Computed values

1. bare AlN(10-10), F atom (bonded to 2 Al of the surface) of reacted F2 (split into 2 × F (on Al)), coverage 1.08 per nm²: r²SCAN+rVV10 (remark: other products may be lower) shortest bond length F-Al (to the surface) 1.79 Å, longest bond length F-Al (to the surface) 1.80 Å, height above the adsorbate-free surface's top heavy atom -0.2 Å